| Compound | Symmetry | Case | Theory | Average linear CTE (300–1200 K, MD with a universal MLIP) [10⁻⁶/K] | Thermal expansion anisotropy (max − min over the cell axes) from 300 K to 1200 K in MD with a universal interatomic potential [10⁻⁶/K] |
|---|---|---|---|---|---|
| SnNbScB2 | #156 | temperature: 1200 | PET-MAD | 11.1 | 2.4 |
| CrB-type niobium monoboride | - | temperature: 1200 | PET-MAD | 7.4 | 3.2 |
| Cu2Si3P5 | #44 | temperature: 1200 | PET-MAD | 7.1 | 2.3 |